Computed values

compound; system; method; remark; result
clean In0.5Ga0.5As(110); "surface In atom (bonded to 3 As, and to Cl of the adsorbate; 0.3 Å below the adsorbate-free surface's top heavy atom) beside reacted HCl (split into Cl (on In) and H (on As)), θ = 0.69 nm⁻²"; r2SCAN ΔSCF on r2SCAN+rVV10 geometries; "its lab check passed, but had no case like this; the alloy is an ordered stand-in; its calibration, in a metal, may not carry over; other products may be lower"; In 3d5/2 binding energy (referenced to the vacuum level of the adsorbate-free surface, calibrated to one measured line) 448.81 eV
hydroxylated m-ZrO2(-111) at a bridging OH coverage of 4.5 nm⁻²; In atom (bonded to 3 C, and to O of the surface) of intact adsorbed InMe3, θ = 0.75 nm⁻²; HSE06 ΔSCF on r2SCAN+rVV10 geometries; "its lab check passed, but had no case like this; its calibration, in a metal, may not carry over; a bond of the surface opens"; In 3d5/2 binding energy (referenced to the vacuum level of the adsorbate-free surface, calibrated to one measured line) 448.49 eV
clean InAs(110); "surface In atom (bonded to 3 As, and to N of the adsorbate; 0.2 Å below the adsorbate-free surface's top heavy atom) beside the adsorbed product of the step Hf(NMe2)4 → Hf(NMe2)3* + NMe2*, θ = 0.64 nm⁻²"; PBEsol ΔSCF on r2SCAN+rVV10 geometries; "its lab check passed, but had no case like this; its calibration, in a metal, may not carry over; the product may have lower forms"; In 3d5/2 binding energy (referenced to the vacuum level of the adsorbate-free surface, calibrated to one measured line) 448.59 eV
hydroxyl-covered wurtzite-type ZnO(0001) bearing 5.6 bridge-bonded OH groups per square nanometer; "In atom (in C10H14InO4; bonded to 4 O, and to 2 O of the surface) of the adsorbed product of the step O-H* + In(acac)3 → O-In(acac)2* + Hacac, θ = 0.92 nm⁻²"; r2SCAN ΔSCF on r2SCAN+rVV10 geometries; "its lab check passed, but had no case like this; the slab has an unscreened polarization field; the slab's own field lowers the top's lines by roughly 0.2 eV against the substrate's; its calibration, in a metal, may not carry over; the product may have lower forms"; In 3d5/2 binding energy (referenced to the vacuum level of the adsorbate-free surface, calibrated to one measured line) 447.77 eV
sphalerite-type ZnS(110) with one H2S for each top-layer Zn, one third of them dissociated into SH and H; "In atom (in C2H6In; bonded to 2 C, and to 2 S of the surface) of the adsorbed product of the step S-H* + InMe3 → S-InMe2* + CH4, θ = 0.82 nm⁻²"; r2SCAN ΔSCF on r2SCAN+rVV10 geometries; "its lab check passed, but had no case like this; the surface is metastable, as it has a lower form; its calibration, in a metal, may not carry over; the product may have lower forms"; In 3d5/2 binding energy (referenced to the vacuum level of the adsorbate-free surface, calibrated to one measured line) 449.43 eV
hydroxylated bixbyite In2O3(111) surface with 3.4 bridging OH groups per nm²; "surface In atom (bonded to 5 O, and to N of the adsorbate; 1.7 Å below the adsorbate-free surface's top heavy atom; one of 3 alike) beside the adsorbed product of the step OH* + N2H4 → NHNH2* + H2O, θ = 0.56 nm⁻²"; HSE06 ΔSCF on r2SCAN+rVV10 geometries; "its calibration, in a metal, may not carry over; the product may have lower forms"; In 3d5/2 binding energy (referenced to the vacuum level of the adsorbate-free surface, calibrated to one measured line) 448.58 eV
adsorbate-free Rh(111); In atom (bonded to 3 Cl, and to 3 Rh of the surface) of intact adsorbed InCl3, θ = 1.01 nm⁻²; RPBE ΔSCF on r2SCAN+rVV10 geometries; "its lab check passed, but had no case like this; its calibration, in a metal, may not carry over; at best metastable, as a reacted form is lower"; In 3d5/2 binding energy (referenced to the Fermi level, calibrated to one measured line) 443.90 eV
bare InP(110); "surface In atom (bonded to 3 P, and to S of the adsorbate; 0.2 Å below the adsorbate-free surface's top heavy atom) beside the adsorbed product of the step H2S → SH* + H* (H2S dissociates at a bond to H), coverage 0.68 per nm²"; PBEsol ΔSCF on r2SCAN+rVV10 geometries; "its lab check passed, but had no case like this; its calibration, in a metal, may not carry over; the product may have lower forms"; In 3d5/2 binding energy (referenced to the vacuum level of the adsorbate-free surface, calibrated to one measured line) 449.01 eV